First-principles data

r²SCAN run on NiSe (nickel selenide) (P63/mmc) finished: formation energy = -0.3 eV atom⁻¹; vs experimental value: NiSe (phase not stated): formation enthalpy -74.9 kJ/mol, or -0.388 eV/atom (298 K)
r²SCAN run on MnKF5 (P4/mmm) finished: formation energy = -2.8 eV atom⁻¹
PBE run on BeLiAs (P4/nmm) finished: formation energy = -0.5 eV atom⁻¹
r²SCAN run on Mo2B4C (P63/mmc) finished: formation energy = -0.2 eV atom⁻¹
r2SCAN+U run on V2NaSiO6 (Cc) finished: formation energy = -2.7 eV atom⁻¹
r²SCAN run on HgAs (Pbca) finished: formation energy = 0.0 eV atom⁻¹
PBE run on Li2CePb3 (P-3m1) finished: formation energy = -0.3 eV atom⁻¹
PBE run on MnOF (Pnma) finished: formation energy = -2.0 eV atom⁻¹
r²SCAN run on LaPd3O6 (C2/m) finished: formation energy = -1.2 eV atom⁻¹
r2SCANh run on Ba4PbO5 (I4) finished: formation energy = -2.5 eV atom⁻¹
r²SCAN run on Th4Rh7Ge6 (Im-3m) finished: formation energy = -0.9 eV atom⁻¹
r²SCAN run on Tc3P (I-4) finished: formation energy = -0.4 eV atom⁻¹